DFT results

We ran r2SCAN meta-GGA on the V-Ni compound V2Ni (space group P4/nmm, no. 129) and found that its volume is 12.2 Å³/atom.
When TlRb7Ge8Te12 (space group R3, no. 146) (without spin polarization) is calculated with r²SCAN+rVV10, the volume is 36.1 Å³/atom.